crystal, system, functional, remark, ΔEr for forming the adsorbed products from the non-interacting reactants [eV], "reaction energy to the fully separated products, referenced to the separated reactants [eV]"
a-HfO2 (6.7 OH/nm²), "reaction O-[C3H9Si]* + Y(MeCp)3 → O-Y(MeCp)2* + [C3H9Si]MeCp (Y(MeCp)3 = tris(methylcyclopentadienyl)yttrium) at a full inhibitor layer of (dimethylamino)trimethylsilane (bound by SiMe3(NMe2) + H* → SiC3H9* + C2H7N; 2.5 per nm²), less one molecule per cell,, slab cell with a surface area of 1.19 nm²", rev-vdW-DF2//r2SCAN+rVV10, not checked against measurements; one patch of a glass that a learned potential made, 0.35, 0.96